Calculated properties

Within RPBE at r²SCAN's lattice, a Ca atom occupying a Hf lattice site neighboring a N atom occupying an O lattice site (CaHf–NO) in monoclinic HfO2 (P2_1/c) (q = +3, 3-coordinate O site, point group C1) (remark: the structure may be metastable in r2SCAN) is found to have a mean N–O distance over 2 neighbors of the defect N atom in a 96-site cell with one k-point of 1.413 angstrom. an intermediate of the gas-phase ligand exchange Mo(CH2CHCH2)Cp(CO)2 + Al(CH3)3 → Mo(CH3)Cp(CO)2 + Al(CH2CHCH2)(CH3)2 (singlet, with both the old and the new bonds) was studied in ωB97X-D3(BJ), where its molybdenum–carbon distance for the bond that the reaction cleaves equals 2.39 angstrom, its molybdenum-carbon bond order from Mayer analysis for the bond that the reaction breaks equals 0.61, its aluminum–carbon distance for the bond that the reaction cleaves equals 2.21 angstrom, its aluminum-carbon bond order from Mayer analysis for the bond that the reaction breaks equals 0.41, its r(Mo–C) for the bond made in the reaction equals 2.33 angstrom and its MBO of the Mo–C bond that forms in the reaction equals 0.78. Within rev-vdW-DF2//r²SCAN+rVV10, the ligand transfer F* + HCOOH → HCOO* + HF, which hands HCOO to a top Sc atom (originally bonded to 5 F) on fivefold-coordinated site on ScF3(100) (in-plane supercell area: 1.62 nm2) (remark: not checked against measurements) is found to have an adsorption energy of the unreacted molecule (negative = exothermic) of -1.59 eV, an energy of the adsorbed product state with respect to the separated reactants of -1.24 eV and a net reaction energy including product desorption, relative to the separated reactants, for the lowest-energy surface form found of -0.62 eV. A Mn atom occupying a Si lattice site (MnSi) in zinc-blende SiC (3C polytype, charge -2, spin 5/2, about Td symmetry, nucleus: C with 4 Si at 1.87 to 1.90 Å, 4.78 Å from the atom with the most spin, mean of 12 alike) was studied in hybrid DFT (HSE06), where its principal ¹³C hyperfine coupling constant of smallest magnitude equals 2.19 MHz, its ¹³C hyperfine tensor eigenvalue with the second-largest absolute value equals 2.23 MHz, its A(¹³C) principal value (largest in magnitude) equals 3.05 MHz and its core-polarization correction to the ¹³C Fermi-contact hyperfine coupling equals -0.09 MHz. Within RPBE//rev-vdW-DF2, HCOOH* → HCO* + OH* on Mo(321) precovered with 10.8 F atoms/nm² (periodic surface cell of 1.11 square nanometres) (remark: any barrier to entering the layer is left out) is found to have an ETS − E(gas-phase reactant) of 1.26 eV. N2H4(ads) → 2 NH2(ads) on Ir(111) with 7.8 preadsorbed F atoms per nm² (periodic surface cell of 1.03 square nanometres) was studied in RPBE//rev-vdW-DF2 (remark: any barrier to entering the layer is left out), where its ETS − E(gas-phase reactant) equals -1.90 eV. A C atom (bonded to 3 H and C; one of 2 alike) of intact adsorbed AlMe2(OiPr) on α-cristobalite SiO2(101) with 4.9 F per nm² (coverage 0.61 per nm²) was studied in r²SCAN ΔSCF on r²SCAN+rVV10 geometries (remark: not checked against measurements), where its chemical shift of the C 1s binding energy against C with 3 H and one C as neighbours in the free AlMe2(OiPr) molecule equals 0.89 eV, its initial-state part of the C 1s shift (relative to C bonded to 3 H and C in gaseous AlMe2(OiPr)) equals 1.47 eV and its final-state part of the C 1s core-level shift relative to C bonded to 3 H and C in gas-phase AlMe2(OiPr) equals -0.58 eV. TiO2 (P42/mnm) (rutile-type structure, in tension along [110], other stresses relaxed) was studied in DFT (PBEsol) (remark: past the first instability in r2SCAN), where its σ_true at 13.8% tensile strain equals 28.9 GPa, its σ_true at 15% tensile strain equals 28.8 GPa, its σ_true at 17.5% tensile strain equals 28.5 GPa and its σ_true at 20% tensile strain equals 27.4 GPa. A Mg atom occupying a Ga lattice site neighboring a Sn atom occupying a Ga lattice site (MgGa–SnGa) in β-Ga2O3 (C2/m) (lowest-energy structure taken separately for each charge) was studied in HSEsol (remark: the supercell may bias an open shell's anisotropy; not checked against measurements), where its strain derivative of the defect formation energy, dE_f/dε, for biaxial tension in the (001) plane, q = +1, EF at the VBM equals -156 meV/% and its first derivative of the defect formation energy with respect to tensile strain, [100] uniaxial stress, q = +1, Fermi level pinned at the top of the valence band equals -31 meV/%. Within DFT (PBEsol), the band of the Hf-Cl stretch of Cl bonded to Hf (mixed with the motion of the slab's own bonds; 2 modes per cell) at the reacting site before the step HfCl3* → HfCl2* + Cl* (earlier: HfCl4 dissociates at its bond to Cl) on clean (0001) face of α-phase Al2O3 (slab model with a cell area of 1.4 nm²) (remark: other bonds also changed, which the equation doesn't show) is found to have an average length of the stretching bonds of 2.313 angstrom. the aqueous conversion of [Si(C9H6NO)(OH)4]⁻ (trigonal bipyramidal, singlet, ligand bound by 1 phenolic O) to [Si(C9H6NO)(OH)4]⁻ (octahedral, singlet, ligand bound by 1 phenolic O and 1 ring N) (ligand, in any protonation state: 8-hydroxyquinolinate) was studied in PBE0-D3(BJ)/SMD//B3LYP-D4 with no outer waters (remark: not checked against measurements), where its standard free energy change ΔG° at 25 °C equals 4.7 kJ/mol. An O atom (neighbours Ga at 1.82 Å (which has 4 O), Zn at 1.93 Å (4 O), Zn at 1.97 Å (3 O); 3.02 Å from the defect) at interstitial H (charge -1; as H on metal; nearest metals Zn at 1.6 Å, Zn at 1.8 Å, Ga at 2.8 Å, Zn at 2.9 Å and Zn at 2.9 Å) in amorphous Ga-Zn oxide (Ga:Zn = 1:1) was studied in HSE06 on r²SCAN geometries (remark: such values missed their lab check; a learned potential made the glass; usually not the lowest form at this charge; the sign means little, as η is near 1), where its nuclear quadrupole coupling constant C_Q of ¹⁷O equals 4.41 MHz and its quadrupolar asymmetry equals 0.92.